compound	symmetry	case	functional	remark	result
amorphous In-Ga-Zn oxide (In:Ga:Zn = 1:1:2)	-	Zn atom (neighbours O at 1.87, 1.96 and 1.98 Å; nearest metal In at 3.19 Å; 2.28 Å from the defect) at an O vacancy (charge +2; the missing O was bonded to 2 In and 2 Zn; nearest metals Zn at 2.3 Å, In at 2.3 Å, In at 2.4 Å, Zn at 2.9 Å and Zn at 3.2 Å)	HSE06 on r2SCAN geometries	such values missed their lab check; a learned potential made the glass; includes a lasting rearrangement of the glass	nuclear quadrupole coupling constant C_Q of ⁶⁷Zn 49.8 MHz; asymmetry ηQ of the quadrupole coupling tensor 0.63
ZrSiO4	I41/amd	La on Zr's site next to La on Zr's site, charge +2, spin 2, about C2 symmetry, nucleus: O with 1 Si at 1.67 Å and 2 Zr at 2.24 to 2.32 Å, 5.67 Å from the atom with the most spin, mean of 2 alike	r2SCAN on HSE06 geometries	the defect's images may have set the spin's place; in a test radical the isotropic part was over 25% off the all-electron value	isotropic part of the ¹⁷O hyperfine tensor -17.3 MHz; electron–nuclear dipolar coupling constant T for ¹⁷O (A∥ = A_iso + 2T) -15.2 MHz
aluminum nitride	-	Pt interstitial defect, neutral, averaged over directions	PBEsol (partly with r2SCAN force constants) + T-matrix and Boltzmann transport	the same calculation in r2SCAN missed its lab check; rough, as it's largely extrapolated to long waves	lattice thermal conductivity at 300 K for a defect concentration of 1 × 10²¹ cm⁻³ 15.3 W m-1 K-1
a-InGaZnO (In:Ga:Zn = 2:3:1)	-	Ga atom (bonded to 5 O; 3.95 Å from the defect) at an O vacancy (charge 0; the missing O was bonded to 1 In, 1 Ga and 1 Zn; nearest metals In at 1.8 Å, Ga at 2.0 Å, Zn at 2.2 Å, In at 3.3 Å and In at 3.5 Å)	r2SCAN	not checked against measurements; a learned potential made the glass; includes a lasting rearrangement of the glass; with the core hole its sign may differ	initial-state Ga 1s core-level shift (CLS) from the mean Ga binding energy in the defect-free film 0.36 eV; initial-state chemical shift of the Ga 1s XPS binding energy from the same atom's defect-free value -0.04 eV
hydroxylated monoclinic ZrO2(-111), with 4.5 bridging OH per nm²	-	reaction O-Ti(OiPr)3* + H2O → O-Ti(OH)(OiPr)2* + iPrOH (co-reactant's ligand exchange; following O-H* + Ti(OiPr)4 → O-Ti(OiPr)3* + iPrOH; the grafted Ti is bonded to two O of the surface), 1.33 nm² cell	transition-state theory on RPBE//r2SCAN+rVV10	r2SCAN+rVV10 missed its lab check on barriers	log10 of the gas-surface reaction rate per available site (s⁻¹) at a reactant partial pressure of 1 Torr and 100 °C -10.6; log10 of the gas-surface reaction rate per available site (s⁻¹) at a reactant partial pressure of 1 Torr and 200 °C -7.9; log10 of the gas-surface reaction rate per available site (s⁻¹) at a reactant partial pressure of 1 Torr and 300 °C -6.2; log10 of the gas-surface reaction rate per available site (s⁻¹) at a reactant partial pressure of 1 Torr and 400 °C -4.9; base-10 log of the elementary-step rate constant, in s⁻¹, from the adsorbed initial state at 100 °C -2.6; base-10 log of the elementary-step rate constant, in s⁻¹, from the adsorbed initial state at 200 °C 0.4
LiF	Fm-3m	in tension along [110], other stresses relaxed	r2SCAN	past the first instability in r2SCAN	separation of the lithium–fluorine neighbours most extended by the load at 30% applied tensile strain 2.335 Å; separation of the lithium–fluorine neighbours most extended by the load at 32.5% applied tensile strain 2.366 Å; separation of the lithium–fluorine neighbours most extended by the load at 35% applied tensile strain 2.399 Å
amorphous indium zinc oxide with an atomic In:Zn ratio of 1:1	-	In atom (bonded to 5 O; 2.56 Å from the defect) at interstitial H (charge +1; as a hydroxyl; nearest metals Zn at 2.5 Å, Zn at 2.5 Å, In at 2.6 Å, Zn at 2.9 Å and Zn at 2.9 Å)	LAK on r2SCAN geometries	such values missed their lab check, which had only other elements; a learned potential made the glass; the sign means little, as η is near 1	QCC C_Q for In-115 -235 MHz
Mo(PF₃)₆* → Mo(PF₃)₅* + PF₃* on the Mo/N-terminated β-Mo₂N(001) surface	-	-	RPBE//rev-vdW-DF2	this method puts whole depositions too far uphill	reaction energy E_rxn, non-interacting separate adsorbates -0.69 eV
Ta₅N₆	P6₃/mcm, hexagonal	migration of the Ag interstitial	r2SCAN	-	silver Bader net charge in the minimum-energy state 0.58 e; magnetic moment of the silver atom in the minimum-energy configuration 0 μ_B; ground-state relaxation volume 11.2 Å^3; closest Ag-N contact in the lowest-energy structure 2.28 Å
an N dangling bond (backed by two Si and one Ga) near the interface of Si3N4 on the polar faces of Al0.25Ga0.75N	-	1.3 Å into the amorphous Si3N4 from interface 1, the metal face, (0001), of Al0.25Ga0.75N against Si3N4	r2SCAN	one site in one model; the carrier is trapped on other atoms nearby; involves a charge at which the stack's own anions bond to each other; the same calculation in HSE06 missed its lab check	disproportionation energy U_eff for 2 D^q → D^(q+1) + D^(q−1), q = 0 0.31 eV
pristine Si(100) in the p(2×2) buckled-dimer reconstruction after an uptake of 5.1 HBr nm⁻²	-	recoil ejection of SiHBr from the surface, kick along the outward normal to the group SiHBr as a whole, which has 2 Si-Si bonds to the surface and whose Si lies 2.12 Å below the highest atom, 1.18 nm² cell at 0 K	r2SCAN	Bader's method divides the host's own bonds unreliably	q_Bader of the kicked Si (before the kick) 1.24 e; mean partial charge from Bader analysis on the silicon attached to it before momentum transfer -0.02 e
gas-phase oxidative addition NbCp(CO)3 + CH3OH → NbH(CH3O)Cp(CO)3	-	-	transition-state theory with Eckart tunneling on ωB97M-V//ωB97X-D3(BJ)	this method missed its lab check on rates; may be far slower at low pressure	log10 k_HPL at 100 °C (k in cm³/molecule/s) -20.4; log10 k_HPL at 200 °C (k in cm³/molecule/s) -19.3; log10 k_HPL at 300 °C (k in cm³/molecule/s) -18.4; log10 k_HPL at 400 °C (k in cm³/molecule/s) -17.8
InGaZnO₄ (amorphous, surface OH: 6.9 nm⁻²)	-	band of the O-H stretch of OH bonded to Ga (one mode per cell) at the reacting site before the step O-H* + HfCl4 → O-HfCl3* + HCl, 1.2 nm² cell	r2SCAN+rVV10	such values missed their lab check in r2SCAN+rVV10; one small patch, and a learned potential made the glass	harmonic frequency 3814 cm^-1; anharmonic vibrational frequency in the Morse approximation 3628 cm^-1; harmonic vibrational frequency upon H-to-D isotopic substitution 2776 cm^-1
a-Si₃N₄ surface (4.3 NH₂ nm⁻², 4.3 NH nm⁻²)	-	band of the symmetric N-H stretch of NH2 bonded to Si (2 modes per cell) at the reacting site before the step N-H* + Hf(NMe2)4 → N-Hf(NMe2)3* + HNMe2, 1.2 nm² cell	r2SCAN+rVV10	one small patch, and a learned potential made the glass	average length of the stretching bonds 1.013 Å; bond-parallel Cartesian force constant k∥ between the two bonded atoms 41.5 eV/Å²
SiH2I adsorbed on Ru/Si-terminated CsCl-type RuSi(110) precovered with 14.4 Si per nm²	-	0.97 nm² cell	RPBE//rev-vdW-DF2	the same calculation in rev-vdW-DF2 missed its lab check on clean surfaces; the surface itself rearranges	formation energy referenced to gas-phase SiH₄, HI and H₂ -0.69 eV; adsorption energy difference from the bare surface (positive if weaker) 0.73 eV
homogeneous gas-phase protolytic reaction between SiCl(CH₃)(OH)₂ and H₂O producing SiCl(OH)₃ and CH₄	-	-	PW6B95-D3(BJ)//ωB97X-D3(BJ)	-	ΔrH(298 K) -105.2 kJ/mol
C₂H₅ adsorbed on Ir(111) precovered with 2.5 Me-amd per nm²	-	1.61 nm² cell, Me-amd: N,N'-dimethylacetamidinate	rev-vdW-DF2	-	net Bader charge of the adsorbate -0.18 e; adsorption-induced work function change 0.02 eV; upper end of the adsorbate's harmonic vibrational spectrum 2982 cm^-1
gaseous Nb(tBu)Cl4	-	name: (tert-butyl)tetrachloroniobium	binary-encounter-Bethe (BEB) theory on G0W0 levels//ωB97X-D3(BJ)	not checked against measurements	peak electron-impact TICS 30.2 Å²; energy of the electron-impact ionisation cross-section maximum 70 eV
a-InGaZnO (In:Ga:Zn = 3:2:1)	-	O atom (bonded to 2 In and 2 Ga; 3.09 Å from the defect) at an O vacancy (charge +2; the missing O was bonded to 1 In, 1 Ga and 1 Zn; nearest metals Ga at 2.1 Å, Zn at 2.1 Å, In at 2.2 Å, Ga at 3.1 Å and Ga at 3.3 Å)	LAK on r2SCAN geometries	such values missed their lab check; a learned potential made the glass	oxygen-17 quadrupolar coupling C_Q 2.23 MHz
adsorbate-free W(110)	-	F atom (bonded to 2 W of the surface; one of 2 alike) of the adsorbed product of the step WF5* → WF4* + F* (earlier: WF6 dissociates at its bond to F), coverage 0.88 per nm²	PBEsol ΔSCF on r2SCAN+rVV10 geometries	not checked against measurements; the product may have lower forms	ΔBE(F 1s) vs. F bonded to W in WF₆(g) (adsorbate-free surface work function Φ added) -3.85 eV
oxygen vacancy with 2 adjacent Hf replaced by 2 Al near the interface between amorphous HfO₂ and amorphous InGaZnO₄	-	5.7 Å into the amorphous HfO2 from interface 1	r2SCAN	one site in one model; shallow levels aren't counted; the defect moves or rebonds away from this site; includes a wider rearrangement of the stack	q(EF = E_VBM), a-InGaZnO₄ 2 e; stable charge state with the Fermi level at the conduction band minimum of a-InGaZnO₄ 0.00 e
O vacancy with added H and OH near the interface of nitrided SiO2 on the polar faces of 4H-SiC	-	0.9 Å into the amorphous SiO2 from interface 1, the Si face, (0001), of 4H-SiC against nitrided SiO2	TASK	one site in one model; a metastable level in HSE06; a lower structure may be missing; its rebonding leaves an atom further out short of a bond; the defect moves or rebonds away from this site; the same calculation in HSE06 missed its lab check	Fermi level above the 4H-SiC VBM at which charge states +2 and +1 have equal formation energy 1.71 eV
a-InGaZnO (In:Ga:Zn = 2:1:2)	-	O atom (neighbours Ga at 1.84 Å (which has 4 O), Zn at 1.87 Å (3 O), Zn at 1.91 Å (4 O); 3.33 Å from the defect) at an O vacancy (charge 0; the missing O was bonded to 2 In and 1 Zn; nearest metals In at 1.9 Å, Zn at 2.3 Å, Zn at 2.6 Å, In at 2.7 Å and Zn at 3.2 Å)	r2SCAN ΔSCF	not checked against measurements; a learned potential made the glass; it may ionize in a larger cell	oxygen 1s core-level binding energy minus its mean value in the film without defects -0.28 eV
germanium	-	Au at a substitutional site, at the measured lattice, charge -2, spin 1/2, about Cs symmetry, nucleus: Ge with 4 Ge at 2.45 to 2.46 Å, 4.05 Å from the atom with the most spin, mean of 2 alike	DD-PBE0 on HSE06 geometries	sensitive to the k-mesh	spin density integrated over the atom's Voronoi cell 0.031 electrons
the aqueous cleavage of the Ga-O bond of GaCl2(H2O)-OGa(OH)2(H2O) (a cluster model of Ga2O3) by HF2⁻	-	3 further explicit waters, etchant at 1 mol/L, a path on which the metal first binds the new group	B3LYP-D4/C-PCM	this method missed its lab check; another path, with a much lower barrier, may be taken instead; the metal has fewer neighbors than in many solids, so may react far more easily than its film; the metal may hold too few waters; ωB97M-V's barriers on metals are below measured ones; forms with a further bridge, which can be much lower, were left out	rise in G at 25 °C evaluated between the same two points as the ωB97M-V barrier 28.8 kJ/mol
a-InGaZnO (In:Ga:Zn = 10:1:1)	-	In atom (neighbours O at 2.03, 2.07, 2.14, 2.21 and 2.28 Å; nearest metal In at 3.08 Å; 2.16 Å from the defect) at an O vacancy (charge +2; the missing O was bonded to 4 In; nearest metals In at 2.1 Å, In at 2.2 Å, In at 2.5 Å, In at 2.6 Å and Zn at 3.4 Å)	r2SCAN	such values missed their lab check, which had only other elements; a learned potential made the glass	QCC C_Q for In-115 -322 MHz; asymmetry ηQ of the quadrupole coupling tensor 0.67
VN	P-6m2	Ga migration by the vacancy mechanism, on N's site, paired with a vacancy of N	r2SCAN	not checked against measurements; a structure wasn't relaxed in its final electronic state	solute–vacancy binding energy (positive = attractive) 0.56 eV
VAl3	I4/mmm	(100) surface, D022 structure, 16.8 Å slab, relaxed in the 1×1 cell, cut between atomic planes 1.87 Å apart, with V and Al outermost on both sides, for the V atom 1.97 Å below the outermost atom	r2SCAN	r2SCAN probably overstates the clean faces' magnetism	out-of-plane displacement Δz from the bulk site (positive outward) -0.01 Å; lateral displacement relative to the bulk-terminated position 0.00 Å; QTAIM atomic charge -0.07 e; nearest V–Al separation 2.636 Å; site-resolved magnetic moment 0.17 μ_B
a-InGaZnO (In:Ga:Zn = 1:2:1)	-	Zn atom (with a share of the trapped electrons; neighbours O at 2.00, 2.06 and 2.16 Å; nearest metal Zn at 2.53 Å; 6.23 Å from the defect) at interstitial H (charge -1; as a hydroxyl; nearest metals Ga at 2.5 Å, In at 2.7 Å, In at 3.0 Å, Ga at 3.1 Å and Zn at 3.1 Å)	r2SCAN	such values missed their lab check; a learned potential made the glass; it may ionize in a larger cell; metals trap two of the electrons, and in HSE06 such forms are almost never as stable as charge +1	nuclear quadrupole coupling constant C_Q of ⁶⁷Zn 19.3 MHz; asymmetry ηQ of the quadrupole coupling tensor 0.79
hafnium diboride	P6/mmm, hexagonal	AlB2-type structure, in tension along [2-1-10], other stresses relaxed	r2SCAN	past the first instability in r2SCAN	length of the most stretched B–B bond at 12.5% tensile strain 2.001 Å; length of the most stretched B–B bond at 15% tensile strain 2.037 Å; length of the most stretched B–B bond at 17.5% tensile strain 2.073 Å; length of the most stretched B–B bond at 20% tensile strain 2.110 Å; length of the most stretched B–B bond at 22.5% tensile strain 2.148 Å; length of the most stretched B–B bond at 25% tensile strain 2.182 Å
Cd-substituted 4H-SiC (P63mc, 2.78% of C atoms replaced, dopant density 1.3×10²¹ cm⁻³)	-	periodic array of neutral dopants, site beside 4 Si (hexagonal), at the undoped r2SCAN lattice, site symmetry 3m, no spin-orbit coupling	HSE06 on r2SCAN geometries	not checked against measurements; another form is close in energy, and other methods may prefer it; one dopant per cell can't show mixed charge states	number of mobile carriers per dopant in the bands of the host 0.00
gaseous CoCp(CO)(CNMe)	-	name: carbonyl(cyclopentadienyl)(methyl isocyanide)cobalt	ωB97M-V//ωB97X-D3(BJ)	the double hybrid and the other functionals disagree	ionisation energy (vertical) 6.28 eV